First-principles data

| crystal | space group | method | remark | density of states within about 0.2 eV of the Fermi level [states/eV per atom] |
|---|---|---|---|---|
| CrNbS₄ | P6̄m2 | rVV10 | doubtful | 0.497 |